Simulation summary

We ran HSE06 on a N–Se defect pair (N$_{As}$–Se$_{As}$) in cubic gallium arsenide (charge state 0, total spin 1/2, point group approx. Cs) (remark: this charge is never the stable one; the cell is far too small for this state) and found that its net spin on all the As atoms is 0.37 electrons, its net spin on all the Ga atoms is 0.55 electrons, its net spin on all the N atoms is 0.07 electrons and its net spin on all the Se atoms is 0.02 electrons.